DFT results

crystal  case  theory  Voronoi atomic spin population ρ [electrons]
alpha-Al2O3  complex of O-site F and Al-site Hf, charge +1, spin 1/2, about C1 symmetry, nucleus: F with 2 Al at 1.77 to 1.96 Å and 1 Hf at 2.10 Å, part of the defect, 2.1 Å from the atom with the most spin  r²SCAN on HSE06 geometries  0.102